[r2SCAN] ZnLaPO (space group P4/nmm, #129), (103) surface (remark: may be polar): specific surface energy = 0.9 J m-2
[r2SCAN] Ni5Ge3 (space group C2/c, #15), (10-1) surface, no spin: specific surface energy = 1.6 J m-2
[r2SCAN+U+rVV10] TcCuO4 (space group Cmcm, #63), (112) surface: specific surface energy = 0.4 J m-2
[r2SCAN] Ca4Sr4Ba4H5F19 (space group P-42m, #111), (111) surface: specific surface energy = 0.5 J m-2
[r2SCAN] LiMg2AlO4 (space group Pmc21), (111) surface (remark: may be polar): specific surface energy = 1.6 J m-2
[r2SCAN] Ba2BiO2(PO4) (space group Cmc21), (010) surface: specific surface energy = 0.5 J m-2
[r2SCAN+rVV10] AcCu3 (space group Pnma), (011) surface: specific surface energy = 1.2 J m-2
[r2SCAN] HgAu7 (space group R-3m, #166), (01-18) surface: specific surface energy = 0.6 J m-2
[r2SCAN] Ir2MgS4 (space group Fd-3m, #227), (311) surface: specific surface energy = 1.2 J m-2
[PBEsol] Mo3N4 (space group Pm-3m), (100) surface: specific surface energy = 1.0 J m-2
[r2SCAN] CdCu2GeTe2S2 (space group C2, #5), (100) surface: specific surface energy = 0.3 J m-2
[r2SCAN+rVV10] SnCl2 (space group P-3m1, #164), (11-20) surface (remark: perhaps lowered by a distortion): specific surface energy = 0.1 J m-2
[r2SCAN+rVV10] Be3CdSe4 (space group Pna21, #33), (120) surface: specific surface energy = 0.6 J m-2
[r2SCAN+rVV10] Sr2Ca2GeTe2 (space group Fdd2), (110) surface: specific surface energy = 0.7 J m-2
[r2SCAN+rVV10] W3Te2Se4 (space group Cmcm, #63), (001) surface: specific surface energy = 0.2 J m-2
[r2SCAN] RhSc6Bi8Sr16TlO48 (space group P-1, #2), (100) surface: specific surface energy = 1.2 J m-2
[r2SCAN+rVV10] Sn3Zn2CdN6 (space group Pna21, #33), (310) surface (remark: may be polar): specific surface energy = 1.7 J m-2
[r2SCAN] TaTiZrLiC2S2 (space group R3m, #160), (0001) surface: specific surface energy = 0.7 J m-2
[r2SCAN] GaMg4Ba (space group Pmma, #51), (211) surface: specific surface energy = 0.6 J m-2
[r2SCAN] Hf9Mg6N16 (space group P-42m, #111), (001) surface: specific surface energy = 1.4 J m-2
[r2SCAN] Rh2Y (space group Fd-3m, #227), (100) surface: specific surface energy = 1.9 J m-2
[r2SCAN] Zr2PdZn11Ba12S28 (space group P1, #1), (10-1) surface: specific surface energy = 0.6 J m-2
[r2SCAN] AlNi2Si3 (space group P-3m1, #164), (01-13) surface, no spin: specific surface energy = 1.4 J m-2
[r2SCAN] WFr3AsSe3 (space group Pnma, #62), (010) surface: specific surface energy = 0.2 J m-2
[r2SCAN+rVV10] AgBa4Na3Te3SeF4 (space group Cm, #8), (101) surface: specific surface energy = 0.5 J m-2
[r2SCAN] Al3Fe (space group P42/mnm, #136), (110) surface, no spin: specific surface energy = 2.0 J m-2
[r2SCAN] C15 Laves phase Ir2Ce, (111) surface: specific surface energy = 1.8 J m-2
[r2SCAN] LiSr15O32 (space group C2, #5), (100) surface: specific surface energy = 0.3 J m-2
[PBEsol] Pt4Si3As (space group P21, #4), (100) surface: specific surface energy = 0.7 J m-2
[r2SCAN] In3Hf2Sc7Sr2C3O2 (space group Pmm2, #25), (001) surface: specific surface energy = 0.4 J m-2
[r2SCAN+D4] LiHTeO4 (space group Pc, #7), (001) surface: specific surface energy = 0.8 J m-2
[r2SCAN] Ir2GeSb (space group P21/m, #11), (101) surface: specific surface energy = 1.4 J m-2